Q: What does HSE06 give for Rb2LaReN4 (I-4) (at 0.5 GPa) (remark: doubtful: two programs disagree under PBEsol)?
A: The shortest distance from N to its first shell of neighbours is 1.816 Å and the longest distance from N to its first shell of neighbours is 1.816 Å.

Task: estimate the r²SCAN+D3(BJ) result for C5H8F4N2O (C2/c).
Answer: shortest distance from N to its first shell of neighbours 1.410 Å and longest distance from N to its first shell of neighbours 1.464 Å